[DD-PBE0 on HSE06 geometries] diamond cubic silicon (No. 227), interstitial platinum atom, charge +1, spin 1/2, about C2h symmetry, nucleus: Pt with 6 Si at 2.38 to 2.43 Å, part of the defect, 2.38 Å from the atom with the most spin (remark: probably depends on the cell's size): spin density integrated over the atom's Voronoi cell = 0.053 electrons